We ran r2SCAN with semicore states on an In atom (bonded to 5 O at 2.05 to 2.19 Å) in a-InZnO (In:Zn = 2:1) (defect-free, quenched sample 7) (remark: such values missed their lab check, which had only other elements; a learned potential made the glass; the sign means little, as η is near 1) and found that its C_Q (e²qQ/h) of ¹¹⁵In is 217 MHz.